First-principles data

| Crystal | System | Theory | Remark | Result |
|---|---|---|---|---|
| H-decorated O vacancy near the interface of amorphous ZrO2 on amorphous Al2O3 | depth in a-Al2O3 = 0.1 Å, relative to interface 1 | HISS | one site in one model; the glass itself may hold the carrier; the same calculation in HSE06 missed its lab check | E_t − E_v (0/-1), a-ZrO2 5.38 eV |
| O_i near the a-ZrO2/a-SiO2 interface | in a-ZrO2, 0.4 Å from interface 1, nearest neighbours 1 O + 1 Zr (q = +2) and 1 Si + 1 Zr (q = -2) | HISS | one site in one model; the glass itself may hold the carrier; includes a wider rearrangement of the stack; not converged with the cell's size; the same calculation in HSE06 missed its lab check | E_t − E_v (+2/+1), a-ZrO2 0.97 eV |